## PtAu2Al6 (space group #71)
DFT-r2SCAN results
enthalpy of formation: -0.65 eV atom⁻¹